Simulation summary

## amorphous InGaZnO4 (cooled at 270 K/ps), Zn atom (bonded to 4 O; to 5 O without the defect; 3.23 Å from the defect) at an O vacancy holding one H (charge +1; as H on metal; the missing O was bonded to 1 In, 1 Ga and 2 Zn; nearest metals Ga at 1.9 Å, Zn at 2.0 Å, In at 2.1 Å, Zn at 2.6 Å and Ga at 3.5 Å)
LAK on r2SCAN geometries results
remark: such values missed their lab check; a learned potential made the glass
QCC C_Q for Zn-67: 25.7 MHz

## perovskite modification of BaZrO3, space group I4/mcm, zero stress, pseudocubic axes with a ≤ b ≤ c
DFT-PBEsol results
remark: not checked against measurements; its symmetry isn't settled
mean interoctahedral B–X–B bond angle: 172.9 deg